Simulation summary

With GGA-PBEsol, we obtain for −1.7% strained Si(111) with a mixed 2:1 CH₃/I termination a grafting energy of -0.00119 eV per site.